DFT results

Formula; Symmetry; Theory; Result
TlPbPSe4; Pna2_1; r²SCAN + SOC; "spin-orbit-induced spin splitting in the valence band 54 meV; conduction-band spin splitting 1 meV; linear spin-splitting coefficient of the conduction band 0.10 eV Å"
lanthanum orthoniobate; I4_1/amd; r2SCAN; "average Bader volume of La 18.1 Å³; average Bader volume of Nb 11.8 Å³; average Bader volume of O 17.3 Å³"